DFT results

Within r2SCAN, an O atom (bonded to 1 In and 2 Ga; 2.64 Å from the defect) at an O vacancy (charge +2; the missing O was bonded to 3 In and 1 Ga; nearest metals In at 2.0 Å, In at 2.0 Å, Ga at 2.2 Å, In at 2.6 Å and Ga at 3.7 Å) in amorphous In-Ga oxide (In:Ga = 3:1) (remark: not checked against measurements; a learned potential made the glass; without the cell's charged background, about 0.2 eV higher per unit of positive charge; with the core hole its sign may differ) is found to have an initial-state O 1s binding-energy shift (relative to its element's mean in the defect-free film) of -0.22 eV and an initial-state O 1s binding-energy shift (relative to the same atom without the defect) of 0.34 eV.
gaseous Mo(NH2)4 was studied in ωB97M-V//ωB97X-D3(BJ), where its energy of the triplet relative to the singlet equals 28.1 kJ/mol.
The reaction OH* + EtOH → OEt* + H2O (surface group's replacement) on hydroxylated rutile-phase SnO2(110) bearing 4.7 terminal and 4.7 bridging OH groups per nm² (1.29 nm² surface cell) was studied in transition-state theory on ωB97M-V//r2SCAN+rVV10 (remark: not checked against measurements; a lower path may exist; sensitive to the slab's thickness), where its log10 of the rate constant of crossing the barrier in s⁻¹ (from the adsorbed state, 100 °C) equals -0.2, its log10 of the rate constant of crossing the barrier in s⁻¹ (from the adsorbed state, 200 °C) equals 2.6, its log10 of the rate constant of crossing the barrier in s⁻¹ (from the adsorbed state, 300 °C) equals 4.5 and its log10 of the rate constant of crossing the barrier in s⁻¹ (from the adsorbed state, 400 °C) equals 5.8.
Within r2SCAN, a Zn atom (bonded to 5 O at 1.92 to 2.34 Å) in amorphous In-Zn mixed oxide with a molar In-to-Zn ratio of 2:1 (pristine, quenched model 4) (remark: such values missed their lab check; a learned potential made the glass) is found to have a quadrupole coupling C_Q of ⁶⁷Zn of -18.6 MHz and a field-gradient asymmetry η of 0.22.
Within r2SCAN on HSE06 geometries, F incorporated on the O sublattice next to Mg incorporated on the Ti sublattice in anatase TiO2 [No. 141] (charge 0, spin 1/2, about C2v symmetry, nucleus: Mg with 5 O at 2.03 to 2.17 Å and 1 F at 2.08 Å, part of the defect, 2.17 Å from the atom with the most spin) (remark: this charge is never the stable one; the isotropic part lacks core polarization) is found to have an isotropic ²⁵Mg hyperfine coupling a of 1.49 MHz and an axial ²⁵Mg hyperfine coupling b (A∥ = a + 2b) of -0.22 MHz.
A Zn atom (bonded to 4 O; 3.48 Å from the defect) at interstitial H (charge +1; as a hydroxyl; nearest metals Ga at 2.4 Å, Zn at 2.7 Å, Ga at 2.8 Å, Zn at 2.8 Å and Ga at 3.4 Å) in amorphous Ga-Zn mixed oxide with a molar Ga-to-Zn ratio of 1:1 was studied in LAK on r2SCAN geometries (remark: such values missed their lab check; a learned potential made the glass), where its quadrupole coupling C_Q of ⁶⁷Zn equals -11.5 MHz.
The mean spectrum of 8 random O atoms in amorphous In-Ga-Zn oxide (In:Ga:Zn = 1:1:2) (defect-free, quenched sample 5, 1 eV broadening, energy scale calibrated to ZnO's measured peak) was studied in LAK with a full core hole on r2SCAN geometries (remark: not checked against measurements; a learned potential made the glass), where its peak cross-section of the O K-edge absorption (the only peak) equals 1.02 Mb.
Within HSE06, Co incorporated on the Zr sublattice in monoclinic ZrO2 [No. 14] (charge -1, spin 2, about C1 symmetry, nucleus: Zr with 7 O at 2.05 to 2.29 Å, 3.82 Å from the atom with the most spin) (remark: not checked against measurements) is found to have a quadrupole coupling eQVzz/h of ⁹¹Zr of -26.4 MHz and a field-gradient asymmetry η of 0.49.
Within r2SCAN+rVV10 on rescaled r2SCAN geometries, B trapped at a vacancy of C in VC [Fm-3m] (B next to 6 V, including the vacancy's formation, B taken from α-rhombohedral B, removed C referred to the pure element) (remark: not checked against measurements; run without spin, though r2SCAN would give the crystal moments) is found to have a solution energy (without zero-point energy) of 0.24 eV.
Vanadium diffusion by exchange with a vacancy in Mo3Si [No. 223] (replacing molybdenum, with a molybdenum-site vacancy as its partner) was studied in optB86b-vdW on r2SCAN geometries (remark: not checked against measurements; activation energies built on it missed their lab check), where its migration barrier (in all three dimensions) equals 2.84 eV and its top of the highest hop in which the guest moves (above the lowest guest-vacancy pair) equals 2.84 eV.
Within optB86b-vdW, monolayer boron phosphide on a polar monolayer of α-In2Se3-type Ga2Se3 (2×2 on √3×√3 cells, rotated by 30°, the polar layer strained to fit, the polar layer's dipole away from boron phosphide, which lies on its sixfold side) (remark: not checked against measurements; sensitive to the choice of valence shells) is found to have an interlayer binding energy of 19.14 meV/Å² and an interlayer spacing between the facing atomic planes of 3.580 Å.
P6_3mc GaN with a substitutional Bi_N concentration of 6.1×10²⁰ cm⁻³ (1.39% of N sites) (non-SOC calculation, ordered array of neutral impurities, host at its undoped r2SCAN lattice constants) was studied in r2SCAN (remark: the same calculation in HSE06 missed its lab check; other states lie between the host-like edges), where its calculated change in the band gap on doping (between the host-like band edges) equals 0.107 eV.